First-principles data

[rSCAN] HfIrAuIn in F-43m, No. 216: ΔE_f = -0.50 eV per atom
[mBEEF] ordered Hf0.75Ti0.25Ir in Imm2, No. 44, (100)-plane biaxial strain: -1.5%: V/N = 15.9 Å³ per atom
[r2SCAN+D3(BJ)-ATM] tin carbide (SnC) in P42/mnm, No. 136, +1% axial strain in the [001] direction (remark: without LO-TO splitting): ω_max(Γ) = 695 cm^-1
[r2SCAN] MoIr4Al5 in P4/mmm, No. 123: ΔE_f = -0.84 eV per atom
[optB88-vdW] trigonal selenium, +1.5% axial strain in the [1-100] direction (remark: doubtful: it relaxed to a cell whose proportions differ from the given one's by over 8%): strain energy = 0.290 meV atom⁻¹, stress along the uniaxial loading direction (positive for tension) = 0.237 GPa
[HSE06] BaZnTe2O7 in Ama2, No. 40, external pressure of 5 GPa: theoretical E_gap = 3.80 eV
[HSE06] ScHfPtPd in F-43m, No. 216: average DOS within approximately ±0.2 eV of the Fermi level = 0.578 states/eV per atom, average electron speed at the Fermi level = 6.145 10⁵ m/s
[r2SCAN] Pt2NiRu5 in I4/mmm (remark: without LO-TO splitting): ω_max(Γ) = 216 cm^-1
[PBEsol] InB3Sb2As2 in Cm (remark: doubtful: differences from other cells or methods may come from unequal k-meshes, smearings or other settings): wavenumber of the lowest-lying optical phonon at the Brillouin zone centre (negative if imaginary) = 48.82 cm^-1
[vdW-DF-cx] Zn2GaNO2 in Cmc21, No. 36: theoretical E_g (direct) = 1.217 eV
[PBEsol] K2SeCl4 in I4/mmm: static dielectric constant κ = 7.1
[r2SCAN+rVV10] Mg5CdPt4Au2 in I4/mmm, at 10 GPa: V/N = 15.1 Å³ per atom